Computed values

According to binary-encounter-Bethe (BEB) theory on G0W0 levels//ωB97X-D3(BJ), gaseous TiCl(NH2) (name: amidochlorotitanium) (remark: not checked against measurements) has a total electron-impact ionization cross section Q_ion(8 eV) of 0.0516 Å², a total electron-impact ionization cross section Q_ion(10 eV) of 0.307 Å², a total electron-impact ionization cross section Q_ion(12 eV) of 0.978 Å², a total electron-impact ionization cross section Q_ion(15 eV) of 2.69 Å², a total electron-impact ionization cross section Q_ion(20 eV) of 5.18 Å² and a total electron-impact ionization cross section Q_ion(30 eV) of 8.25 Å².
According to binary-encounter-Bethe (BEB) theory on G0W0 levels//ωB97X-D3(BJ), gaseous SiMe2(nPr) (name: dimethyl(propyl)silicon) (remark: not checked against measurements) has a total electron-impact ionization cross section Q_ion(8 eV) of 0.111 Å², a total electron-impact ionization cross section Q_ion(10 eV) of 0.488 Å², a total electron-impact ionization cross section Q_ion(12 eV) of 1.12 Å², a total electron-impact ionization cross section Q_ion(15 eV) of 3.13 Å², a total electron-impact ionization cross section Q_ion(20 eV) of 7.78 Å² and a total electron-impact ionization cross section Q_ion(30 eV) of 14.1 Å².